Simulation summary

At the optB88-vdW//PBE0-D3(BJ) level, the gas-phase reaction Al(C2H5)2F → Al(C2H5)(CH2)F + CH3 (remark: not checked against measurements) shows a ΔH_298K of reaction of 332.6 kJ mol⁻¹.
According to PBE0-D3(BJ)//ωB97X-D3(BJ), the product complex of the gas-phase protolysis Ni(CH2CHCH2)Cp + HCl → NiCpCl + CH3CHCH2 (singlet) (remark: not checked against measurements) has a relative enthalpy ΔH at 298 K (isolated reactants taken as zero) of -96.1 kJ mol⁻¹.